DFT results

We ran EAM (force field) on L12 FeNi3 (+0.5% uniaxial strain parallel to [001]) and found that its elastic strain energy is 0.191 meV per atom and its uniaxial stress σ (positive in tension) is 1.181 GPa.